- Fe2Co3Ge (P-3m1): LDA magnetic moment per atom 1.47 μ_B/atom
- GeMnSe4 (C2/m): rVV10 magnetic moment per atom 0.42 μ_B/atom
- BaIrPtO6 (P312): r²SCAN+SOC magnetic moment per atom 0.29 μ_B/atom
- CrSeBr (C2/m), spins parallel: PBEsol magnetic moment per atom 1.00 μ_B/atom